1. La27As22Te7(100) [C2/m]: r2SCAN+rVV10 WF 5.48 eV
2. PdBaSi(110) [P2_13]: DFT-PBEsol WF 2.34 eV
3. Ti2LuN2(105) [Immm]: DFT-PBEsol WF 3.01 eV
4. ZrCr4N5(310) [I4/m]: DFT-PBEsol WF 3.41 eV
5. Nb2LaO6(010) [Pmma]: DFT-r2SCAN WF 4.82 eV
6. SbTeSe(40-1) [C2/m]: r2SCAN+rVV10 WF 5.01 eV
7. NbZrSi(001) [I4/mmm]: DFT-r2SCAN WF 3.00 eV
8. orthorhombic TiNiSi [Pnma], (210) surface, no spin: DFT-r2SCAN WF 4.61 eV
9. In3Te2(0001) [P-3m1]: r2SCAN+rVV10 WF 3.97 eV
10. Y3As2O [P4/nmm], (110) surface: DFT-r2SCAN WF 3.07 eV
11. IrRuTe4(010) [P2_1/c]: r2SCAN+rVV10 WF 4.58 eV
12. W7Sc2(001) [I4/mmm]: r2SCAN+rVV10 WF 3.05 eV
13. Zr5Ge3O [P63/mcm], (11-22) surface: DFT-PBEsol WF 3.70 eV
14. ScB2(211) [I4_1/amd]: DFT-r2SCAN WF 3.62 eV; vs measured: ScB2 (P6/mmm): work function = 2.9 eV (Richardson constant 4.6, thermionic emission)
15. IrTi2(102) [I4/mmm]: DFT-r2SCAN WF 3.93 eV
16. Cu2Pt3Li2(010) [Ibam]: DFT-r2SCAN WF 4.40 eV
17. HoCoSi [Pnma], (201) surface: DFT-r2SCAN WF 3.68 eV
18. hexagonal SnFe3(21-30): DFT-r2SCAN WF 4.27 eV
19. V2TaO6(110) [P4_2/mnm]: DFT-r2SCAN WF 5.12 eV
20. Sc2Hf3B2C4 [Cmcm], (151) surface: DFT-r2SCAN WF 3.38 eV
21. NbZrC2(10-13) [P6_3/mmc]: DFT-r2SCAN WF 3.54 eV
22. AuTa3C2(0001) [P-3m1]: DFT-r2SCAN WF 4.83 eV
23. SnAcGe(111) [Cmcm]: DFT-r2SCAN WF 3.31 eV
24. Sn4ZnPd9Sc5(110) [I-4]: DFT-r2SCAN WF 3.93 eV
25. RuMo3(221) [Pm-3n]: DFT-r2SCAN WF 4.28 eV
26. Ni3Sn-type AlLa3(10-10) [P6_3/mmc]: DFT-r2SCAN WF 2.81 eV
27. Ga2CoMg(010) [Pnma], ISPIN = 1: DFT-r2SCAN WF 3.94 eV
28. InHf2(20-23) [P6_3/mmc]: DFT-r2SCAN WF 4.02 eV
29. BiNiLa3(103) [Pnma], ISPIN = 1: DFT-r2SCAN WF 2.67 eV
30. RbTe3(010) [Cmcm]: r2SCAN+rVV10 WF 5.36 eV
31. Os2TaZr(111) [Fm-3m]: DFT-r2SCAN WF 3.14 eV
32. Ta6CN2(11-21) [P-31m]: DFT-PBEsol WF 4.34 eV